First-principles data

When Se2SnZn in Pmmn is calculated with r²SCAN, the cell length a is 4.207 Å, the lattice constant b is 4.207 Å and the c-axis length is 12.32 Å.

When titanium at the zirconium position (Ti(Zr)) in CuHf4Zr in P4/mmm (substituted fraction x = 1/4) is calculated with r²SCAN, the cell length a is 3.141 Å, the c-axis length is 12.35 Å, the average distance from the dopant site to its 12 nearest neighbors is 3.164 Å and the per-atom volume change ΔV/V0 is -1.135 %.

When iron at the cobalt position (Fe(Co)) (site 2 of 2) in Cl2Co3O10Se4 in C2/m (substituted fraction x = 1/6) is calculated with r²SCAN, the cell length a is 7.244 Å, the lattice constant b is 13.98 Å, the c-axis length is 5.857 Å, the average distance from the dopant site to its 4 nearest neighbors is 2.083 Å and the per-atom volume change ΔV/V0 is 0.149 %.

When cadmium at the gold position (Cd(Au)) in AuBaMg2Si in I4mm (substituted fraction x = 1/5) is calculated with r²SCAN, the cell length a is 4.594 Å, the c-axis length is 11.79 Å, the average distance from the dopant site to its 5 nearest neighbors is 2.902 Å and the per-atom volume change ΔV/V0 is 1.522 %.

When arsenic at the selenium position (As(Se)) (site 1 of 4) in Cd3PbSe4 in Pm (As doping level: 6.25%) is calculated with r²SCAN, the cell length a is 7.377 Å, the lattice constant b is 4.359 Å, the c-axis length is 7.704 Å, the average distance from the dopant site to its 4 nearest neighbors is 2.683 Å and the per-atom volume change ΔV/V0 is 1.287 %.

We ran r²SCAN on ordered PbS0.625Se0.375 in Pmm2 and found that its cell length a is 4.272 Å, its lattice constant b is 6.071 Å and its c-axis length is 17.10 Å.

When IrSiTe in P2_1/c is calculated with r²SCAN, the cell length a is 6.358 Å, the lattice constant b is 6.292 Å, the c-axis length is 6.365 Å, the mass per unit volume is 9.897 g cm⁻³, the mean nearest-neighbor separation is 2.465 Å and the β angle of the conventional unit cell is 113.5 deg.

We ran GGA-PBEsol on AlFe2Zn in I4/mmm and found that its cell length a is 3.618 Å and its c-axis length is 7.403 Å.

When silver at the niobium position (Ag(Nb)) in wolframite-type indium orthoniobate (substituted fraction x = 1/4) is calculated with r²SCAN, the cell length a is 4.840 Å, the lattice constant b is 5.768 Å, the c-axis length is 5.186 Å, the average distance from the dopant site to its 6 nearest neighbors is 2.016 Å and the per-atom volume change ΔV/V0 is -0.301 %.

We ran r²SCAN on ordered Cs0.5Rb0.5BiS2 in C2 and found that its cell length a is 9.254 Å, its lattice constant b is 10.06 Å, its c-axis length is 7.200 Å and its β angle of the conventional unit cell is 120.5 deg.

When Al4Cu2IrNi in Cmm2 is calculated with r²SCAN, the cell length a is 5.148 Å, the lattice constant b is 7.814 Å and the c-axis length is 5.147 Å.

When nitrogen at the carbon position (N(C)) in CMn2Zn in P6_3/mmc (N doping level: 25%) is calculated with GGA-PBEsol, the cell length a is 2.806 Å, the c-axis length is 12.46 Å, the average distance from the dopant site to its 6 nearest neighbors is 1.924 Å and the per-atom volume change ΔV/V0 is -0.388 %.

We ran r²SCAN on titanium at the molybdenum position (Ti(Mo)) in Mo2Nb3 in I4/mmm (substituted fraction x = 1/10) and found that its cell length a is 3.233 Å, its c-axis length is 16.24 Å, its average distance from the dopant site to its 8 nearest neighbors is 2.819 Å and its per-atom volume change ΔV/V0 is 0.381 %.

When Ti2ZrRh3 in P4/mmm is calculated with GGA-PBEsol, the cell length a is 3.004 Å, the c-axis length is 10.19 Å, the mass per unit volume is 8.950 g cm⁻³, the mean nearest-neighbor separation is 2.650 Å and the average distance from Rh to its 4 nearest neighbors is 2.606 Å.

When Hf4PtSe6Te4 in P3m1 is calculated with r2SCAN+D3(BJ), the cell length a is 3.836 Å and the c-axis length is 31.48 Å.

When La2Sn2Sr in P4/mbm is calculated with r²SCAN, the cell length a is 9.085 Å, the c-axis length is 4.194 Å, the mass per unit volume is 5.784 g cm⁻³, the mean nearest-neighbor separation is 3.333 Å and the minimum nearest-neighbour distance is 3.320 Å.